When CsYIn2I4Br2 [P1, #1] is calculated with optB86b-vdW (remark: doubtful: it includes the strain energy of another functional's geometry), the mixing enthalpy with respect to R3 CsYIn2Br6 and R3 CsYIn2I6 is -2.470 meV per atom.

When CsYIn2I2Br4 [P1, #1] is calculated with HSE06 (remark: doubtful: it includes the strain energy of another functional's geometry), the mixing enthalpy with respect to R3 CsYIn2Br6 and R3 CsYIn2I6 is 11.68 meV per atom.